First-principles data

With r2SCAN, we obtain for Nb₃MnO₆ (No. 182) a largest atom-resolved magnetic moment of 4.22 μB, a magnetisation μ_0M of 0.45 T, an absolute DOS spin polarization at E_F of 45 % and an energy gain of the FM state over the most stable alternative spin configuration of 4 meV per magnetic atom.

With r2SCAN+U, we obtain for CrFeSr₂O₅ (No. 26) a largest atom-resolved magnetic moment of 3.69 μB, a magnetisation μ_0M of 0.00 T and an energy gain of the FM state over the most stable alternative spin configuration of -131 meV per magnetic atom.

Calculations on Ga₄La₃Ba (No. 47) with r2SCAN+rVV10 yield a largest atom-resolved magnetic moment of 0.08 μB, a magnetisation μ_0M of 0.03 T and an absolute DOS spin polarization at E_F of 25 %.

Calculations on Mo₂Mn₃NiN₆ (No. 160) with r2SCAN yield a largest atom-resolved magnetic moment of 3.84 μB and a magnetisation μ_0M of 0.00 T.

Calculations on NaTi₇V₇O₂₈S (No. 1) with r2SCAN+U (remark: the magnetic order is undecided) yield a largest atom-resolved magnetic moment of 1.54 μB, a magnetisation μ_0M of 0.23 T and an energy gain of the FM state over the most stable alternative spin configuration of -4 meV per magnetic atom.

Calculations on Sc₂MnO₄ (No. 227) with r2SCAN+U yield a largest atom-resolved magnetic moment of 4.12 μB, a magnetisation μ_0M of 0.00 T and an energy gain of the FM state over the most stable alternative spin configuration of -6 meV per magnetic atom.

Calculations on Pd₈BrF₁₅ (No. 146) with r2SCAN0 yield a largest atom-resolved magnetic moment of 1.51 μB, a magnetisation μ_0M of 0.00 T and an energy gain of the FM state over the most stable alternative spin configuration of -35 meV per magnetic atom.

Calculations on VSc₄C₄ (No. 12) with r2SCAN (remark: the magnetic order is undecided) yield a largest atom-resolved magnetic moment of 0.07 μB, a magnetisation μ_0M of 0.09 T and an absolute DOS spin polarization at E_F of 8 %.